Simulation summary

Crystal & Functional & Remark & Φ_Bp [eV] \\
\hline
film of Os3Ta on a-Al2O3 & r2SCAN with HSE06 band edges & a learned potential made the glass; doubtful & 3.887 \\